Calculated properties

HSE06 predicts that monoclinic LuLiCl4 in P2/c has a theoretical band-gap energy of 6.16 eV.
r2SCAN+rVV10 gives triclinic C21H14INO2S in P-1 a theoretical band-gap energy of 1.96 eV.
r2SCAN gives cubic SnBaB12 in Fm-3m a theoretical band-gap energy of 0.50 eV.
HSE06 gives orthorhombic RhFe4V in Cmmm a theoretical band-gap energy of 0.00 eV.
HSE06 gives RbSi2O4(OH) in Pna21 a theoretical band-gap energy of 6.72 eV.
HSE06 gives trigonal CePbLiBr6 in P-31c a theoretical band-gap energy of 4.22 eV.
HSE06 predicts that cubic IrHfK2O6 in Fm-3m has a theoretical band-gap energy of 0.74 eV.
HSE06 predicts that monoclinic Co3Li2F8 in C2/m has a theoretical band-gap energy of 4.76 eV.